r²SCAN + SOC gives CsCl-type AuMg (cell and coordinates from the r²SCAN meta-GGA) a product of bulk resistivity and electron mean free path, ρ₀λ, for constant mean free path of 8.98 ×10⁻¹⁶ Ω m².
r²SCAN gives hexagonal PtSrAs (P63/mmc) (cell and coordinates from the r²SCAN meta-GGA) a ρ₀λ product along a (constant mean free path approximation) of 10.7 ×10⁻¹⁶ Ω m², a ρλ along the c axis at constant λ of 86.0 ×10⁻¹⁶ Ω m² and a ratio λ/⟨σ⟩ of mean free path to direction-averaged conductivity (constant λ) of 15.1 ×10⁻¹⁶ Ω m².
HSE06 predicts that hexagonal AuLuSi (P-6m2) (cell and coordinates from the r²SCAN meta-GGA) has a ρ₀λ product along a (constant mean free path approximation) of 76.7 ×10⁻¹⁶ Ω m², a ρλ along the c axis at constant λ of 92.9 ×10⁻¹⁶ Ω m² and a ratio λ/⟨σ⟩ of mean free path to direction-averaged conductivity (constant λ) of 81.4 ×10⁻¹⁶ Ω m².
r²SCAN + SOC predicts that KHg2 (Imma) (r2SCAN structure, axes a < b < c) has a ρ₀λ product along a (constant mean free path approximation) of 19.1 ×10⁻¹⁶ Ω m², a resistivity–mean free path product for transport along b, constant-λ approximation of 16.6 ×10⁻¹⁶ Ω m², a ρλ along the c axis at constant λ of 23.2 ×10⁻¹⁶ Ω m² and a ratio λ/⟨σ⟩ of mean free path to direction-averaged conductivity (constant λ) of 19.3 ×10⁻¹⁶ Ω m².
r²SCAN + SOC predicts that hexagonal NiHf6Sb2 (P-62m) (cell and coordinates from the r²SCAN meta-GGA) has a ρ₀λ product along a (constant mean free path approximation) of 107 ×10⁻¹⁶ Ω m², a ρλ along the c axis at constant λ of 6.91 ×10⁻¹⁶ Ω m² and a ratio λ/⟨σ⟩ of mean free path to direction-averaged conductivity (constant λ) of 18.4 ×10⁻¹⁶ Ω m².
HSE06 gives Hf2Ni2Sn (P4/mbm) (r2SCAN structure) a ρ₀λ product along a (constant mean free path approximation) of 47.7 ×10⁻¹⁶ Ω m², a ρλ along the c axis at constant λ of 7.99 ×10⁻¹⁶ Ω m² and a ratio λ/⟨σ⟩ of mean free path to direction-averaged conductivity (constant λ) of 18.0 ×10⁻¹⁶ Ω m².
HSE06 predicts that La3MgBi5 (P63/mcm) (r2SCAN structure) (remark: without dispersion, so weakly bound layers or chains may lie too far apart) has a ρ₀λ product along a (constant mean free path approximation) of 37.3 ×10⁻¹⁶ Ω m², a ρλ along the c axis at constant λ of 22.8 ×10⁻¹⁶ Ω m² and a ratio λ/⟨σ⟩ of mean free path to direction-averaged conductivity (constant λ) of 30.7 ×10⁻¹⁶ Ω m².
PBEsol predicts that LaIrGe3 (I4mm) (r2SCAN structure) has a ρ₀λ product along a (constant mean free path approximation) of 24.4 ×10⁻¹⁶ Ω m², a ρλ along the c axis at constant λ of 17.8 ×10⁻¹⁶ Ω m² and a ratio λ/⟨σ⟩ of mean free path to direction-averaged conductivity (constant λ) of 21.7 ×10⁻¹⁶ Ω m².
r²SCAN + SOC predicts that tetragonal Sn2Zn2Ba (P4/nmm) (cell and coordinates from the r²SCAN meta-GGA) has a ρ₀λ product along a (constant mean free path approximation) of 17.6 ×10⁻¹⁶ Ω m², a ρλ along the c axis at constant λ of 136 ×10⁻¹⁶ Ω m² and a ratio λ/⟨σ⟩ of mean free path to direction-averaged conductivity (constant λ) of 24.8 ×10⁻¹⁶ Ω m².
r²SCAN predicts that LuAu3 (Pmmn) (r2SCAN structure, axes a < c < b) has a ρ₀λ product along a (constant mean free path approximation) of 13.6 ×10⁻¹⁶ Ω m², a resistivity–mean free path product for transport along b, constant-λ approximation of 12.4 ×10⁻¹⁶ Ω m², a ρλ along the c axis at constant λ of 18.2 ×10⁻¹⁶ Ω m² and a ratio λ/⟨σ⟩ of mean free path to direction-averaged conductivity (constant λ) of 14.4 ×10⁻¹⁶ Ω m².
PBEsol gives tetragonal TiZrAs (I4/mmm) (cell and coordinates from the r²SCAN meta-GGA) a ρ₀λ product along a (constant mean free path approximation) of 12.8 ×10⁻¹⁶ Ω m², a ρλ along the c axis at constant λ of 53.0 ×10⁻¹⁶ Ω m² and a ratio λ/⟨σ⟩ of mean free path to direction-averaged conductivity (constant λ) of 17.2 ×10⁻¹⁶ Ω m².
r²SCAN predicts that fluorite-type cobalt disilicide (Fm-3m) (cell and coordinates from the r²SCAN meta-GGA) has a product of bulk resistivity and electron mean free path, ρ₀λ, for constant mean free path of 9.33 ×10⁻¹⁶ Ω m².
PBEsol gives ScAlGe (Cmcm) (r2SCAN structure, axes a < c < b) a ρ₀λ product along a (constant mean free path approximation) of 14.3 ×10⁻¹⁶ Ω m², a resistivity–mean free path product for transport along b, constant-λ approximation of 24.1 ×10⁻¹⁶ Ω m², a ρλ along the c axis at constant λ of 23.4 ×10⁻¹⁶ Ω m² and a ratio λ/⟨σ⟩ of mean free path to direction-averaged conductivity (constant λ) of 19.5 ×10⁻¹⁶ Ω m².
r²SCAN + SOC gives SrPtGe3 (I4mm) (r2SCAN structure) a ρ₀λ product along a (constant mean free path approximation) of 17.9 ×10⁻¹⁶ Ω m², a ρλ along the c axis at constant λ of 20.8 ×10⁻¹⁶ Ω m² and a ratio λ/⟨σ⟩ of mean free path to direction-averaged conductivity (constant λ) of 18.7 ×10⁻¹⁶ Ω m².
LAK predicts that tetragonal Ni4HfAs2 (P42/mnm) (cell and coordinates from the r²SCAN meta-GGA) has a ρ₀λ product along a (constant mean free path approximation) of 14.1 ×10⁻¹⁶ Ω m², a ρλ along the c axis at constant λ of 9.45 ×10⁻¹⁶ Ω m² and a ratio λ/⟨σ⟩ of mean free path to direction-averaged conductivity (constant λ) of 12.1 ×10⁻¹⁶ Ω m².
LAK gives δ′-Al3Li (Pm-3m) (r2SCAN structure) a product of bulk resistivity and electron mean free path, ρ₀λ, for constant mean free path of 8.34 ×10⁻¹⁶ Ω m².
r²SCAN + SOC gives fcc elemental thallium (cell and coordinates from the r²SCAN meta-GGA) (remark: the lattice has imaginary phonons at 295 K in one or more functionals) a product of bulk resistivity and electron mean free path, ρ₀λ, for constant mean free path of 9.10 ×10⁻¹⁶ Ω m².
LAK predicts that V2C (Pbcn) (r2SCAN structure, axes a < c < b) has a ρ₀λ product along a (constant mean free path approximation) of 18.1 ×10⁻¹⁶ Ω m², a resistivity–mean free path product for transport along b, constant-λ approximation of 28.8 ×10⁻¹⁶ Ω m², a ρλ along the c axis at constant λ of 17.4 ×10⁻¹⁶ Ω m² and a ratio λ/⟨σ⟩ of mean free path to direction-averaged conductivity (constant λ) of 20.4 ×10⁻¹⁶ Ω m².
LAK predicts that hexagonal Ru3LaSi2 (P6/mmm) (cell and coordinates from the r²SCAN meta-GGA) has a ρ₀λ product along a (constant mean free path approximation) of 61.8 ×10⁻¹⁶ Ω m², a ρλ along the c axis at constant λ of 20.2 ×10⁻¹⁶ Ω m² and a ratio λ/⟨σ⟩ of mean free path to direction-averaged conductivity (constant λ) of 36.6 ×10⁻¹⁶ Ω m².
HSE06 predicts that rock-salt ScP (Fm-3m) (r2SCAN structure) has a product of bulk resistivity and electron mean free path, ρ₀λ, for constant mean free path of 61.3 ×10⁻¹⁶ Ω m².
LAK predicts that Pd7P3 (R-3) (r2SCAN structure) has a ρ₀λ product along a (constant mean free path approximation) of 23.8 ×10⁻¹⁶ Ω m², a ρλ along the c axis at constant λ of 19.0 ×10⁻¹⁶ Ω m² and a ratio λ/⟨σ⟩ of mean free path to direction-averaged conductivity (constant λ) of 22.0 ×10⁻¹⁶ Ω m².
LAK predicts that L10 HgPt (cell and coordinates from the r²SCAN meta-GGA) has a ρ₀λ product along a (constant mean free path approximation) of 15.0 ×10⁻¹⁶ Ω m², a ρλ along the c axis at constant λ of 8.89 ×10⁻¹⁶ Ω m² and a ratio λ/⟨σ⟩ of mean free path to direction-averaged conductivity (constant λ) of 12.2 ×10⁻¹⁶ Ω m².
r²SCAN gives orthorhombic Ti3B4 (Immm) (r2SCAN-relaxed structure, a < b < c) a ρ₀λ product along a (constant mean free path approximation) of 8.60 ×10⁻¹⁶ Ω m², a resistivity–mean free path product for transport along b, constant-λ approximation of 19.5 ×10⁻¹⁶ Ω m², a ρλ along the c axis at constant λ of 21.4 ×10⁻¹⁶ Ω m² and a ratio λ/⟨σ⟩ of mean free path to direction-averaged conductivity (constant λ) of 14.0 ×10⁻¹⁶ Ω m².
HSE06 predicts that C15 YIr2 (Fd-3m) (r2SCAN structure) has a product of bulk resistivity and electron mean free path, ρ₀λ, for constant mean free path of 24.5 ×10⁻¹⁶ Ω m².
r²SCAN gives monoclinic Re2BiO6 (C2/c) (r2SCAN-relaxed structure, b < c < a) a ratio λ/⟨σ⟩ of mean free path to direction-averaged conductivity (constant λ) of 29.9 ×10⁻¹⁶ Ω m².
r²SCAN gives ZrPdGe (Pnma) (r2SCAN structure, axes b < a < c) (remark: its Fermi surface is small, so slight doping could change this greatly) a ρ₀λ product along a (constant mean free path approximation) of 224 ×10⁻¹⁶ Ω m², a resistivity–mean free path product for transport along b, constant-λ approximation of 129 ×10⁻¹⁶ Ω m², a ρλ along the c axis at constant λ of 227 ×10⁻¹⁶ Ω m² and a ratio λ/⟨σ⟩ of mean free path to direction-averaged conductivity (constant λ) of 180 ×10⁻¹⁶ Ω m².
HSE06 predicts that CaCu5-type Cu5Y (cell and coordinates from the r²SCAN meta-GGA) has a ρ₀λ product along a (constant mean free path approximation) of 13.4 ×10⁻¹⁶ Ω m², a ρλ along the c axis at constant λ of 6.28 ×10⁻¹⁶ Ω m² and a ratio λ/⟨σ⟩ of mean free path to direction-averaged conductivity (constant λ) of 9.71 ×10⁻¹⁶ Ω m².
PBEsol predicts that monoclinic Nb2Se (C2/m) (r2SCAN-relaxed structure, b < c < a) has a ratio λ/⟨σ⟩ of mean free path to direction-averaged conductivity (constant λ) of 25.5 ×10⁻¹⁶ Ω m².
r²SCAN predicts that fluorite-type nickel disilicide (remark: not checked against measurements) has a product of bulk resistivity and electron mean free path, ρ₀λ, for constant mean free path of 13.8 ×10⁻¹⁶ Ω m².
r²SCAN + SOC predicts that orthorhombic InBa (Cmcm) (r²SCAN geometry, c < a < b setting) has a ρ₀λ product along a (constant mean free path approximation) of 58.7 ×10⁻¹⁶ Ω m², a resistivity–mean free path product for transport along b, constant-λ approximation of 70.2 ×10⁻¹⁶ Ω m², a ρλ along the c axis at constant λ of 57.9 ×10⁻¹⁶ Ω m² and a ratio λ/⟨σ⟩ of mean free path to direction-averaged conductivity (constant λ) of 61.8 ×10⁻¹⁶ Ω m².
LAK predicts that orthorhombic CuTiSi (Pnma) (r2SCAN-optimized geometry with lattice parameters b < a < c) has a ρ₀λ product along a (constant mean free path approximation) of 13.2 ×10⁻¹⁶ Ω m², a resistivity–mean free path product for transport along b, constant-λ approximation of 23.1 ×10⁻¹⁶ Ω m², a ρλ along the c axis at constant λ of 23.4 ×10⁻¹⁶ Ω m² and a ratio λ/⟨σ⟩ of mean free path to direction-averaged conductivity (constant λ) of 18.5 ×10⁻¹⁶ Ω m².
r²SCAN + SOC gives orthorhombic BiCu (Pmma) (r2SCAN-optimized geometry with lattice parameters b < a < c) (remark: without dispersion, so weakly bound layers or chains may lie too far apart) a ρ₀λ product along a (constant mean free path approximation) of 18.8 ×10⁻¹⁶ Ω m², a resistivity–mean free path product for transport along b, constant-λ approximation of 18.2 ×10⁻¹⁶ Ω m², a ρλ along the c axis at constant λ of 225 ×10⁻¹⁶ Ω m² and a ratio λ/⟨σ⟩ of mean free path to direction-averaged conductivity (constant λ) of 26.6 ×10⁻¹⁶ Ω m².